Simulation summary

Compound & Space group & System & Theory & Lowest zone-center optical phonon frequency (negative if imaginary) [cm^-1] \\
\hline
L10 PtZn & - & (001) plane strained biaxially by -2.4% & MACE-MPA-0 (machine-learned potential) & 135.0 \\
ThPd$_{2}$Si$_{2}$ & I4/mmm, no. 139 & under biaxial strain of +2.4% in the (001) plane, other dimensions fixed & DFT-r2SCAN & 78.68 \\